{"formula": "tetragonal La5NaSe8", "sg": "I-4, no. 82", "xc": "r2SCAN+rVV10", "mean Bader charge (Na) [e]": 0.86, "mean Bader charge (La) [e]": 1.82, "mean Bader charge (Se) [e]": -1.25}